Task: estimate the MACE-MPA-0 (machine-learned potential) result for trigonal InZn3LaBa (P3m1) (remark: doubtful: the cell and its end members may not have kept one structure).
Answer: mixing energy relative to BaLaZn4 and BaLaIn4 in the P6/mmm structure -19.15 meV atom⁻¹